Computed values

Task: estimate the r2SCAN+rVV10 result for OH adsorption on GaN(0001) covered by NH2 on 0.75 and NH3 on 0.25 of the top Ga atoms (coverage 0.95 per nm², intact) (remark: the slab has an unscreened polarization field; at best metastable, as a reacted form is lower in r2SCAN+rVV10).
Answer: shortest bond from adsorbate O to surface N 2.28 Å, shortest hydrogen bond (N-H···O, from the surface's H to the acceptor) 1.80 Å and largest change in O-H bond length on adsorption -0.007 Å

Task: estimate the r2SCAN+rVV10 result for OH adsorption on AlN(0001) covered by NH2 on 0.75 and NH3 on 0.25 of the top Al atoms (coverage 1.00 per nm², intact) (remark: the slab has an unscreened polarization field).
Answer: shortest bond from adsorbate O to surface N 2.25 Å, shortest hydrogen bond (N-H···O, from the surface's H to the acceptor) 1.71 Å and largest change in O-H bond length on adsorption -0.009 Å